When pyrochlore Y2Ti2O7 [Fd-3m] is calculated with r2SCAN, the magnetization M is 0.00 μB per atom.
When Cu3VTe3Se [R3m] (temperature: 300) is calculated with Boltzmann equation in the hybrid HSE06, the direction-averaged lattice thermal conductivity κ_lat at 300 K from the HSE06 phonon BTE is 4.55 W m-1 K-1, the smallest principal value of the HSE06 BTE lattice thermal conductivity tensor at 300 K is 4.43 W m-1 K-1, the ratio of κL along the most conductive direction to that along the least conductive at 300 K (Boltzmann transport, HSE06) is 1.08 and the phonon ⟨Γ/ω⟩ at 300 K (HSE06, BTE) is 1.36 %.
When SrNi5P2 [C2/m] is calculated with r2SCAN, the cell volume per atom is 13.9 Å³ per atom.
We ran Boltzmann equation in r²SCAN+U, with Zn's mass set to 209 on ZnMnFe4O8 [F-43m] (temperature: 300, grain: 50, mass of: Zn, mass: 209.0) (remark: without scattering by spins) and found that its lattice thermal conductivity along the b axis at 300 K (BTE, r2SCAN+U) with the atomic mass of one element modified is 11.46 W m-1 K-1, its c-axis lattice thermal conductivity at 300 K from the Boltzmann transport equation in r2SCAN+U with the atomic mass of one element modified is 11.46 W m-1 K-1 and its mean LTC at 300 K and 50 nm grain size from BTE calculations in r2SCAN with a Hubbard U correction after changing one element's atomic mass is 4.17 W m-1 K-1.
When the (110) surface of ScHfRuRh [F-43m] is calculated with r2SCAN, the specific surface energy is 2.15 J m⁻².
When TlI [Fm-3m] is calculated with HSE06, with r²SCAN's spin-orbit correction, the calculated photodiode Eg is 2.21 eV.
We ran r2SCAN on PrCu2Si2 [I4/mmm] (remark: 4f levels left out) and found that its calculated band gap is 0.00 eV. Measurements on PrCu2Si2 (I4/mmm) find a band gap of 0 eV (a metal, no gap).
When a (110) slab of MgCo2Mn2O8 [Imm2] is calculated with r2SCAN, the IP is 5.88 eV.
We ran Boltzmann equation in r²SCAN on Cd2SnGeN4 [Pmn21] and found that its fractional contribution of intermode tunnelling to κph at T = 300 K from the phonon Boltzmann equation in r2SCAN is 0.52 %, its anisotropy factor κ_lat(max)/κ_lat(min) at T = 300 K from the BTE with the r2SCAN meta-GGA is 1.36, its worst-direction phonon thermal conductivity kph at 300 K (Boltzmann transport, r2SCAN) is 19.78 W m-1 K-1, its mean relative phonon linewidth at 300 K (BTE, r2SCAN) is 0.55 % and its r2SCAN direction-averaged lattice thermal conductivity κL at 300 K is 24.3 W m-1 K-1.
We ran Boltzmann equation in r²SCAN on yttrium borate (YBO3) [Cmcm] and found that its fractional contribution of intermode tunnelling to κph at T = 300 K from the phonon Boltzmann equation in r2SCAN is 5.13 %, its anisotropy factor κ_lat(max)/κ_lat(min) at T = 300 K from the BTE with the r2SCAN meta-GGA is 1.53, its worst-direction phonon thermal conductivity kph at 300 K (Boltzmann transport, r2SCAN) is 6.48 W m-1 K-1, its mean fractional phonon linewidth ⟨Γ/ω⟩ at T = 300 K from r²SCAN is 1.6 % and its BTE-calculated mean phonon thermal conductivity κph at 300 K using the r²SCAN functional is 7.86 W m-1 K-1.
When a (2-1-12) slab of Rh7Ir2 [P-31m] is calculated with r²SCAN+rVV10, the specific surface energy is 3.01 J m⁻².
When Mg2AlCr3S8 [R-3m] is calculated with Boltzmann equation in the hybrid HSE06 (remark: without scattering by spins), the ratio of κL along the most conductive direction to that along the least conductive at 300 K (Boltzmann transport, HSE06) is 1.10, the smallest principal value of the HSE06 BTE lattice thermal conductivity tensor at 300 K is 18.14 W m-1 K-1 and the HSE06 lattice thermal conductivity κ_lat at 300 K, averaged over x, y and z is 19.3 W m-1 K-1.